DFT results

tetragonal Zn₃SnSeTe₃ (space group P4/mmm, No. 123) | PET-OMAD-S (machine-learned potential) | bulk modulus B0: 54 GPa
Mg4Au4Al3Ga (space group P-43m) | PET-OMAD-S (machine-learned potential) | bulk modulus B0: 74 GPa